The Zr_Zn defect (site 2 of 2) in 4H-ZnS (1 out of 16) was studied in r²SCAN, where its substitution energy equals 1.10 eV. Within GGA-PBEsol, the (010) face of monoclinic In2AlAs2Sb in Cm, #8 (film thickness 10.8 Å) is found to have an electron affinity of 4.13 eV. The (100) face of monoclinic LiAuS2 in C2/m, #12 (film thickness 6.7 Å) was studied in GGA-PBEsol, where its ionization potential equals 6.05 eV. The (001) face of tetragonal ordered SrSe0.8Te0.2 in I4/m, #87 (film thickness 6.3 Å) was studied in BEEF-vdW (remark: doubtful: it includes the strain energy of another functional's geometry), where its surface energy equals 0.37 J/m². A neutral Tl vacancy in NaTlCdTe2 in C2/m (30-atom cell, from the pure elements) was studied in HSE (remark: doubtful: it includes the strain energy of another functional's geometry), where its defect formation energy equals 1.48 eV. A (001) film of Ta2W (about 10 Å thick, with Ti for the outermost Ta) was studied in DFT-LDA, where its work function equals 3.51 eV. The (100) face of monoclinic Y2Cu2O5 in C2/m, #12 (film thickness 17.2 Å) was studied in GGA-PBEsol, where its density of states within about 0.2 eV of the Fermi level equals 0.306 states/eV per atom. The (001) face of orthorhombic MgRh2Si in Cmcm, #63 (film thickness 7.0 Å) was studied in r²SCAN, where its density of states within about 0.2 eV of the Fermi level equals 0.417 states/eV per atom.